Simulation summary

1. dissociation of adsorbed CH$_2$C(CH)OH into adsorbed CH$_2$C(CH)O and H on Ru(10$\bar{1}$1): harmonic transition-state theory on optB88-vdW//rev-vdW-DF2 (remark: the same calculation in rev-vdW-DF2 missed its lab check on barriers) log10 of the forward rate constant in s⁻¹ (200 °C) 6.7, log10 of the forward rate constant in s⁻¹ (300 °C) 7.8, log10 of the forward rate constant in s⁻¹ (400 °C) 8.6, log10 of the backward rate constant in s⁻¹ (300 °C, per site at unit coverages) 2.9
2. Langmuir–Hinshelwood step cyclo[CH(O)CHCHCHCHCH](a) + O(a) → cyclo[CCH(O)CHCHCHCH](a) + OH(a) over Mo(111): harmonic transition-state theory on optB88-vdW//rev-vdW-DF2 (remark: the same calculation in rev-vdW-DF2 missed its lab check on barriers) log10 of the forward rate constant in s⁻¹ (200 °C, per site at unit coverages) -1.5, log10 of the forward rate constant in s⁻¹ (300 °C, per site at unit coverages) 1.1, log10 of the forward rate constant in s⁻¹ (400 °C, per site at unit coverages) 3.0, log10 of the backward rate constant in s⁻¹ (300 °C, per site at unit coverages) 4.2
3. the reaction Ru(CH3C(CH2)C(CH2)CH2)(CO)3* → Ru(CO)3* + CH3C(CH2)C(CH2)CH2* on Al-terminated RuAl(100): harmonic transition-state theory on r2SCAN+rVV10//rev-vdW-DF2 (remark: the same calculation in rev-vdW-DF2 missed its lab check on barriers) log10 of the forward rate constant in s⁻¹ (200 °C) 12.8, log10 of the forward rate constant in s⁻¹ (300 °C) 12.8, log10 of the forward rate constant in s⁻¹ (400 °C) 12.8, log10 of the backward rate constant in s⁻¹ (300 °C, per site at unit coverages) 1.4
4. dissociation of adsorbed SiF$_3$ into adsorbed SiF$_2$ and F on Rh(111): harmonic transition-state theory on RPBE//rev-vdW-DF2 log10 of the forward rate constant in s⁻¹ (200 °C) -2.9, log10 of the forward rate constant in s⁻¹ (300 °C) -0.1, log10 of the forward rate constant in s⁻¹ (400 °C) 1.8, log10 of the backward rate constant in s⁻¹ (300 °C, per site at unit coverages) 9.8
5. the reaction CH3C(O)NCH* → CH3C(O)NC* + H* on Cu(111): harmonic transition-state theory on r2SCAN+rVV10//rev-vdW-DF2 (remark: the same calculation in rev-vdW-DF2 missed its lab check on barriers) log10 of the forward rate constant in s⁻¹ (200 °C) 6.4, log10 of the forward rate constant in s⁻¹ (300 °C) 7.8, log10 of the forward rate constant in s⁻¹ (400 °C) 8.8, log10 of the backward rate constant in s⁻¹ (300 °C, per site at unit coverages) 6.5
6. CCHCHCH(C)O* dissociation into CHCHC* and CCHO* on Ir(211): harmonic transition-state theory on optB88-vdW//rev-vdW-DF2 (remark: the same calculation in rev-vdW-DF2 missed its lab check on barriers) log10 of the forward rate constant in s⁻¹ (200 °C) 7.0, log10 of the forward rate constant in s⁻¹ (300 °C) 8.2, log10 of the forward rate constant in s⁻¹ (400 °C) 9.0, log10 of the backward rate constant in s⁻¹ (300 °C, per site at unit coverages) 1.0
7. dissociation of adsorbed PF$_2$ into PF* and F* on Si-terminated NiSi$_2$(111): harmonic transition-state theory on rev-vdW-DF2 (remark: this method missed its lab check on barriers) log10 of the forward rate constant in s⁻¹ (200 °C) 5.3, log10 of the forward rate constant in s⁻¹ (300 °C) 6.5, log10 of the forward rate constant in s⁻¹ (400 °C) 7.4, log10 of the backward rate constant in s⁻¹ (300 °C, per site at unit coverages) -1.6
8. reaction TiCpCl3* + H* → TiCl3* + CpH* on Si-terminated C49-TiSi2(021) (axes a < c < b): harmonic transition-state theory on RPBE//rev-vdW-DF2 (remark: only an estimate, as no saddle converged) log10 of the forward rate constant in s⁻¹ (200 °C, per site at unit coverages) -2.1, log10 of the forward rate constant in s⁻¹ (300 °C, per site at unit coverages) 0.6, log10 of the forward rate constant in s⁻¹ (400 °C, per site at unit coverages) 2.4